DFT results

Within PBE+U, CaCr2GeO6 in Cc, #9 is found to have a ΔH_f of -2.44 eV atom⁻¹.

Cr6Fe6B in Fd-3m, #227 was studied in DFT (PBE), where its ΔH_f equals 0.13 eV atom⁻¹.

NiCuAl4 in Cmmm, #65 was studied in PET-OMat-S (machine-learned potential), where its ΔH_f equals -0.23 eV atom⁻¹.

Within DFT (PBEsol), Ba3Zr2SnO9 in Cmmm (remark: doubtful: it includes the strain energy of another functional's geometry) is found to have a ΔH_f of -3.12 eV atom⁻¹.